Simulation summary

A-type lanthanum sesquioxide, H–Al defect pair (Hᵢ–Al_La), charge -1, atom: O with 5 La at 2.41 to 2.87 Å, 3.6 Å from the defect by PBEsol ΔSCF on r²SCAN geometries (remark: such values missed their lab check) -> O 1s core-level shift relative to the same site in the perfect crystal -0.35 eV, O 1s core-level shift with respect to the site-averaged pristine bulk value -0.61 eV
amorphous HfO₂ capacitor with W(110) electrodes and 6.2 excess O atoms per nm², added O atom (bonded to 3 W at 2.03 to 2.08 Å; 1.3 Å outside the electrode's outer plane) at interstitial O (1.3 Å outside the electrode's outer plane) in a stack by r²SCAN ΔSCF (remark: atoms' shifts narrowly missed their lab check; one small model of the interface; the stack has a lower, rebuilt form; includes a wider rearrangement of the stack; the shift's zero is unsure by a few tenths of an eV) -> O 1s XPS peak shift toward higher binding energy relative to the mean line of defect-free a-HfO₂ at 3–5.5 Å from the metal -0.59 eV
non-crystalline In-Ga oxide of metal composition In:Ga = 1:1, O atom (neighbours Ga at 1.85 Å (which has 4 O), Ga at 1.88 Å (5 O), In at 2.00 Å (5 O); 2.44 Å from the defect) at interstitial H (charge -1; as H on metal; nearest metals Ga at 1.8 Å, In at 2.1 Å, In at 2.3 Å, In at 3.0 Å and Ga at 3.3 Å) by HSE06 ΔSCF on r²SCAN geometries (remark: not checked against measurements; a learned potential made the glass; usually not the lowest form at this charge; without the cell's charged background, about 0.2 eV higher per unit of positive charge) -> ΔE_B(O 1s) with respect to the pristine-film O average -0.56 eV
amorphous InGaZnO_x (In/Ga/Zn molar ratio 3/1/1), O atom (neighbours Ga at 2.09 Å (which has 5 O), In at 2.18 Å (5 O), In at 2.18 Å (6 O), Zn at 2.29 Å (4 O), In at 2.29 Å (6 O)), defect-free, quenched sample 7 by LAK ΔSCF on r²SCAN geometries (remark: not checked against measurements; a learned potential made the glass) -> ΔE_B(O 1s) with respect to the pristine-film O average -0.09 eV
HfO₂ (monoclinic, (001) orientation) on SiO₂ (amorphous), O atom (bonded to 1 H at 0.97 Å and 2 Hf at 2.00 to 2.30 Å; bonded to the added H; 0.2 Å into the monoclinic HfO2 from the interface) at interstitial H (charge +1; 0.5 Å into the amorphous SiO2 from the interface) in a stack by HSE06 ΔSCF (remark: atoms' shifts narrowly missed their lab check; one small model of the interface) -> O 1s BE shift vs. the mean BE inside defect-free m-HfO₂ 2.17 eV
non-crystalline Ga-Zn oxide of metal composition Ga:Zn = 2:1, O atom (of those within 4 Å) whose 1s level changes most at interstitial H (charge -1) by r²SCAN ΔSCF (remark: not checked against measurements; a learned potential made the glass; without the cell's charged background, about 0.2 eV higher per unit of positive charge; some sites include a lasting rearrangement of the glass; most sites probably have a lower form) -> mean O 1s core-level binding-energy shift over 32 sites (relative to the O mean in the defect-free film) -0.30 eV, O 1s core-level binding energy shift relative to the O average in the defect-free film (minimum over 32 sites) -1.07 eV, ΔBE(O 1s) relative to the O mean in the defect-free film (max of 32 sites) 0.73 eV, O 1s core-level binding energy shift relative to the O average in the defect-free film, averaged over the 14 sites bonded to 2 Ga and 1 Zn -0.39 eV, O 1s core-level binding energy shift relative to the O average in the defect-free film, averaged over the 4 sites bonded to 2 Ga and 2 Zn -0.04 eV, site-averaged O 1s CLS in 3-fold gallium coordination (7 sites, site BE minus mean O BE in the defect-free film) -0.01 eV
HfO₂/Si(001) stack, O atom (bonded to 3 Hf at 2.05 to 2.28 Å; 4.0 Å from the defect's centre; 2.8 Å into the amorphous HfO2 from the interface) at an O vacancy with added 2 H (charge 0; at the interface) in a stack by r²SCAN ΔSCF on HSE06 geometries (remark: atoms' shifts narrowly missed their lab check; one small model of the interface) -> O 1s CLS vs. mean BE inside defect-free a-HfO₂ -0.61 eV
non-crystalline Ga-Zn oxide of metal composition Ga:Zn = 1:1, O atom (of a hydroxyl; neighbours Zn at 1.96 Å (which has 4 O), Zn at 2.04 Å (4 O), Zn at 2.12 Å (4 O); H at 0.979 Å; 0.98 Å from the defect) at interstitial H (charge +1; as a hydroxyl; nearest metals Zn at 2.4 Å, Zn at 2.4 Å, Zn at 2.6 Å, Ga at 2.7 Å and Zn at 2.7 Å) by LAK ΔSCF on r²SCAN geometries (remark: a learned potential made the glass; includes a lasting rearrangement of the glass; without the cell's charged background, about 0.2 eV higher per unit of positive charge) -> ΔE_B(O 1s) with respect to the pristine-film O average 1.64 eV
OH-terminated m-HfO₂(001) (7.6 bridging OH nm⁻²), O atom (bonded to C, and to Hf of the surface) of intact adsorbed acetic acid, coverage 0.95 per nm² by r²SCAN ΔSCF on r²SCAN+rVV10 geometries (remark: not checked against measurements; at best metastable, as a reacted form is lower) -> O 1s binding energy shift relative to O bonded to C in gas-phase AcOH -0.33 eV, initial-state contribution to the O 1s core-level shift relative to O bonded to C in gas-phase AcOH 1.29 eV, electronic relaxation part of the oxygen 1s XPS shift, referenced to O attached to C in AcOH vapour -1.62 eV
amorphous InGaZnO_x (In/Ga/Zn molar ratio 2/3/1), O atom (neighbours Ga at 1.86 Å (which has 4 O), Ga at 2.06 Å (6 O), In at 2.20 Å (5 O), In at 2.23 Å (5 O)), defect-free, quenched sample 4 by r²SCAN ΔSCF (remark: not checked against measurements; a learned potential made the glass) -> ΔE_B(O 1s) with respect to the pristine-film O average 0.58 eV
metal-insulator-metal stack (amorphous Al₂O₃, TiN(001) electrodes), added O atom (bonded to 6 Ti at 2.16 to 2.21 Å; 4.2 Å into the electrode from the electrode's outer plane) at O on N's site (4.2 Å into the electrode from the electrode's outer plane) in a stack by LAK ΔSCF on r²SCAN geometries (remark: atoms' shifts narrowly missed their lab check; one small model of the interface; the stack has a lower, rebuilt form; the shift's zero is unsure by a few tenths of an eV; includes this model's interface dipole) -> O 1s XPS peak shift toward higher binding energy relative to the mean line of defect-free a-Al₂O₃ at 3–5.5 Å from the metal -1.40 eV
amorphous HfO₂ on an amorphous InGaZn₄O₇ substrate, O atom (bonded to 1 H at 0.98 Å, 1 Ga at 1.87 Å, 1 Zn at 2.22 Å and 1 In at 2.30 Å; bonded to the added H; 2.3 Å into the amorphous InGaZn4O7 from the interface) at a Zn vacancy with added H (charge +2; spin moment 1 μB; 2.5 Å into the amorphous InGaZn4O7 from the interface) in a stack by r²SCAN ΔSCF on HSE06 geometries (remark: atoms' shifts narrowly missed their lab check; one small model of the interface; the mean of any spin-split line; includes a wider rearrangement of the stack; atoms move off their sites; the passivant doesn't stay bonded at the defect) -> O 1s CLS vs. mean BE inside defect-free a-InGaZn₄O₇ 1.39 eV
non-crystalline In-Zn oxide of metal composition In:Zn = 1:2, O atom (of a hydroxyl; neighbours Zn at 1.95 Å (which has 4 O), Zn at 1.97 Å (4 O), Zn at 2.03 Å (4 O); H at 1.028 Å; 1.03 Å from the defect) at interstitial H (charge +1; as a hydroxyl; nearest metals Zn at 2.3 Å, Zn at 2.4 Å, Zn at 2.6 Å, Zn at 2.6 Å and Zn at 2.6 Å) by LAK ΔSCF on r²SCAN geometries (remark: a learned potential made the glass; without the cell's charged background, about 0.2 eV higher per unit of positive charge) -> ΔE_B(O 1s) with respect to the pristine-film O average 1.85 eV
GaN with SiO₂ films on its polar faces, O atom (bonded to 2 Si at 1.64 to 1.65 Å with an angle of 139°; 2.3 Å from the defect's centre; 2.6 Å into the amorphous SiO2 from the interface at the Ga face (0001) of GaN) at an O vacancy (charge 0; 0.7 Å into the amorphous SiO2 from the interface at the Ga face (0001) of GaN) in a stack by HSE06 ΔSCF (remark: atoms' shifts narrowly missed their lab check; one small model of the interface) -> O 1s CLS vs. mean BE inside defect-free a-SiO₂ -0.32 eV
amorphous InGaZnO_x (In/Ga/Zn molar ratio 5/1/6), O atom (neighbours Ga at 1.85 Å (which has 4 O), Zn at 2.10 Å (4 O), Zn at 2.11 Å (4 O), In at 2.48 Å (6 O); 1.64 Å from the defect) at an O vacancy (charge +2; the missing O was bonded to 1 In, 1 Ga and 2 Zn; nearest metals Zn at 1.9 Å, Zn at 2.2 Å, Ga at 2.4 Å, In at 2.6 Å and Zn at 3.1 Å) by r²SCAN ΔSCF (remark: not checked against measurements; a learned potential made the glass; without the cell's charged background, about 0.2 eV higher per unit of positive charge) -> ΔE_B(O 1s) with respect to the pristine-film O average 0.64 eV
clean AlN(101̄0), O atom (bonded to C, and to Al of the surface; O-C 1.19 Å, O-surface Al 1.97 Å) of intact adsorbed CoCp(CO)2, coverage 1.08 per nm² by PBEsol ΔSCF on r²SCAN+rVV10 geometries (remark: not checked against measurements) -> core-level O 1s binding-energy shift (relative to O bonded to C in gaseous CoCp(CO)2) -0.54 eV